Calculated properties

According to DFT (LDA), Pd2P [Fm-3m] has a formation enthalpy of -0.46 eV/atom.

According to DFT-PBEsol, WPtCu [I4mm, tetragonal] (remark: without LO-TO splitting) has an ω_max(Γ) of 241 cm-1.

According to PET-MAD-S 1.6 (machine-learned potential), Li2RaGeSe4 [I-42m, tetragonal] (-1.6% biaxial strain in the (001) plane) (remark: without LO-TO splitting) has an ω_max(Γ) of 299 cm-1.

According to DFT (r2SCAN), Zn2SnSiN4 [I-4, tetragonal] (+2% biaxial strain in the (001) plane) has a static ε_r of 11.0.

According to mBEEF, Y6Co4NiPd [I4/mmm] has a computed electronic band gap of 0.00 eV.

At the MACE-MPA-0+D3(BJ) (machine-learned potential) level, Ga3AlAs2Sb2 [Pmm2, orthorhombic] (+0.8% biaxial strain in the (100) plane) (remark: without LO-TO splitting) shows an ω_max(Γ) of 324 cm-1.

According to PET-OMat-S (machine-learned potential), BaRu2C2 [I4/mmm, tetragonal] (on the lattice of BaFe2C2) has a lowest optical-branch frequency at the BZ center (negative for an imaginary mode) of 93.80 cm-1.

At the LDA (VWN) level, Ga2AlP2As [I-4m2, tetragonal] shows a m_h* (harmonic average over directions) of 0.205 m₀.